[GGA-PBE] ordered Ge₀.₉₃₇₅Si₀.₀₆₂₅ [P3m1]: lattice constant a = 4.058 Å, lattice constant c = 26.61 Å, density = 4.889 g/cm³, mean distance to the nearest neighbour = 2.483 Å, shortest distance from Si to its first shell of neighbours = 2.452 Å, longest distance from Si to its first shell of neighbours = 2.469 Å
[GGA-PBEsol] VTa₂NbO₈ [Cmmm], (010) in-plane biaxial strain of -1%: lattice constant a = 6.664 Å, lattice constant b = 6.832 Å, lattice constant c = 5.896 Å, density = 7.841 g/cm³, mean distance to the nearest neighbour = 1.995 Å, shortest distance from Ta to its first shell of neighbours = 1.980 Å
[r²SCAN] Pb₃SSeTe [P3m1]: lattice constant a = 4.404 Å, lattice constant c = 10.78 Å, density = 7.890 g/cm³, mean distance to the nearest neighbour = 3.075 Å
[GGA-PBEsol] Ca4Mg7Zn [Amm2], +1% biaxial strain in the (001) plane: lattice constant a = 9.806 Å, lattice constant b = 6.219 Å, lattice constant c = 10.52 Å, density = 2.049 g/cm³, mean distance to the nearest neighbour = 3.142 Å, shortest distance from Zn to its first shell of neighbours = 2.934 Å
[GGA-PBEsol] Ni₃Cu₅ [Cm], (001) in-plane biaxial strain of +2.25%: lattice constant a = 8.055 Å, lattice constant b = 3.618 Å, lattice constant c = 6.835 Å, density = 9.165 g/cm³, mean distance to the nearest neighbour = 2.448 Å, shortest distance from Cu to its first shell of neighbours = 2.453 Å
[GGA-PBE] Hf₃VCN₃ [Amm2], ferromagnetic: lattice constant a = 3.169 Å, lattice constant b = 8.990 Å, lattice constant c = 6.319 Å, density = 11.81 g/cm³, mean distance to the nearest neighbour = 2.210 Å
[GGA-PBE] ordered AlAs₀.₅Sb₀.₅ [R3m]: lattice constant a = 4.230 Å, lattice constant c = 20.77 Å, density = 3.879 g/cm³, mean distance to the nearest neighbour = 2.542 Å, shortest distance from Al to its first shell of neighbours = 2.488 Å, longest distance from Al to its first shell of neighbours = 2.689 Å
[GGA-PBEsol] ordered In₀.₅Al₀.₅N [I-42d]: lattice constant a = 4.700 Å, lattice constant c = 9.206 Å, density = 5.547 g/cm³, mean distance to the nearest neighbour = 1.965 Å, shortest distance from Al to its first shell of neighbours = 1.900 Å, longest distance from Al to its first shell of neighbours = 1.900 Å